alpha-SnO [P4/nmm, no. 129], freestanding sheet, 2 layers | MS2 | ionization energy: 4.69 eV; vs observed: SnO (P4/nmm): ionisation energy = 4.65 eV (film, p-type, measured in air, photoelectron spectroscopy in air)
rhombohedral Mg2SnSiO6 [R3, no. 146] | DFT-PBE | volume: 10.5 Å³ per atom
Ag [Fm-3m], (001) surface, 12.4 Å film | DFT (LDA) | electronic DOS in a window of about ±0.2 eV centered on the Fermi energy: 0.287 states/eV per atom
orthorhombic Zr2NbCN2(010) surface [Imm2, no. 44], 6.8 Å film | DFT-PBEsol | γ_surf: 1.58 J m-2
geikielite (MgTiO3) [R-3, no. 148], (0001) facet, 4.6 Å film | DFT-PBE | ionization energy: 4.95 eV
monoclinic In3Al2GaAs3Sb3 [Cm, no. 8], Ge_In (site 2 of 2), 11.1% Ge | DFT-r2SCAN | length of lattice vector a: 7.485 Å | lattice constant b: 12.95 Å | length of lattice vector c: 7.522 Å | average of the 4 shortest interatomic distances from the doping site: 2.600 Å | change in cell volume per atom: -0.579 %
orthorhombic PtPdSi2(010) surface [Pmc2_1, no. 26], 12.0 Å film | RPBE (remark: doubtful: it includes the strain energy of another functional's geometry) | γ_surf: 1.75 J m-2
SbI3Cl3F5 [P1] | DFT (LDA) (remark: doubtful: it includes the strain energy of another functional's geometry) | formation energy referenced to the P-1 phases of SbI3Cl8 and SbI3F8: 42.39 meV atom⁻¹